compound; space group; case; method; enthalpy relative to the Cmce structure [meV/atom]
CO₂; P4₂/mnm; pressurized to 6 GPa; r2SCAN+rVV10; -1.210
CSe₂; P4₂/mnm; optimized under 0.5 GPa with P41212 as input; rVV10; 25.14